First-principles data

An indium-on-gold substitution (InAu) in BaAuZn2Ge in I4mm, tetragonal (1 in 5) was studied in PBEsol+D3(BJ), where its electronic density of states near the Fermi level (within about 0.4 eV) equals 0.378 states/eV per atom.

Within r2SCAN meta-GGA, La4Zn8In3Ga in Fmm2, orthorhombic is found to have an electronic density of states near the Fermi level (within about 0.4 eV) of 0.409 states/eV per atom and a formation energy referenced to the Pmma phases of LaZn2In and LaZn2Ga of 7.825 meV/atom.

Neutral antisite boron on the sulfur sublattice (BS) in Nb4B2SnS in P-6m2, hexagonal (32-atom cell) was studied in HISS (remark: doubtful: the average over energy may be far from the value at the Fermi level itself, and can even change the other way), where its electronic density of states near the Fermi level (within about 0.4 eV) equals 0.318 states/eV per atom.

A neutral magnesium vacancy defect (VMg) (site 1 of 3) in Mg5Pt6Al in Immm, orthorhombic (24-atom cell) was studied in SCAN+rVV10, where its electronic density of states near the Fermi level (within about 0.4 eV) equals 0.224 states/eV per atom.

Within DFT (PBEsol), Pt substituting for Cu (next to 3 Ga and 6 La) in LaCuGa in P31m (1 in 18) is found to have an electronic density of states near the Fermi level (within about 0.4 eV) of 0.561 states/eV per atom.

Within r²SCAN+rVV10, an indium-on-gallium substitution (InGa) in YPd8Ga4 in C2/m, monoclinic (1 in 8) is found to have an electronic density of states near the Fermi level (within about 0.4 eV) of 0.392 states/eV per atom.

Within r2SCAN meta-GGA, a gold-on-copper substitution (AuCu) in Ti2FeIr2CuAl2 in P-4m2, tetragonal (1 in 4) is found to have an electronic density of states near the Fermi level (within about 0.4 eV) of 0.466 states/eV per atom, an electron spin polarization in an energy window around EF of 21.80 %, a net magnetic moment of the simulation cell (spin only) of 3.498 μ_B and a highest spin magnetic moment among all atomic sites of 1.633 μ_B.

Within HSE06 hybrid DFT, Pt substituting for Rh (next to 1 Au and 6 La) in La6Rh2CoAu in R3 (1 in 8) is found to have an electronic density of states near the Fermi level (within about 0.4 eV) of 0.702 states/eV per atom.

Within DFT (PBEsol), Ga substituting for Si in Ti2SiGe3 in C222 (1 in 6) is found to have an electronic density of states near the Fermi level (within about 0.4 eV) of 0.408 states/eV per atom.

CaIn2SnTe4 in P2/m was studied in DFT-LDA, where its electronic density of states near the Fermi level (within about 0.4 eV) equals 0.457 states/eV per atom.

A zinc-on-gold substitution (ZnAu) in Au3Cu in Pm-3m, cubic (1 in 24) was studied in r2SCAN meta-GGA, where its electronic density of states near the Fermi level (within about 0.4 eV) equals 0.289 states/eV per atom.

Within SOGGA, Ti7NbN8 in R-3m, rhombohedral is found to have an electronic density of states near the Fermi level (within about 0.4 eV) of 0.419 states/eV per atom.

Within r2SCAN meta-GGA, a cadmium-on-aluminum substitution (CdAl) in Ag2Zn3Al2 in C2/m, monoclinic (1 in 8) is found to have an electronic density of states near the Fermi level (within about 0.4 eV) of 0.300 states/eV per atom.

Hf2Ta2Se7Te in Pm, monoclinic was studied in HISS, where its electronic density of states near the Fermi level (within about 0.4 eV) equals 0.281 states/eV per atom.

PtCoNiCu3 in Cm, monoclinic was studied in DFT (PBEsol), where its electronic density of states near the Fermi level (within about 0.4 eV) equals 0.922 states/eV per atom, its electron spin polarization in an energy window around EF equals -47.04 %, its highest spin magnetic moment among all atomic sites equals 1.593 μ_B and its formation energy referenced to the Amm2 phases of PtNi2Cu3 and PtCo2Cu3 equals 5.829 meV/atom.

Within r2SCAN meta-GGA, a neutral nitrogen vacancy defect (VN) in Ba4Zn4N in I4/mmm, tetragonal (36-atom cell) is found to have an electronic density of states near the Fermi level (within about 0.4 eV) of 0.730 states/eV per atom.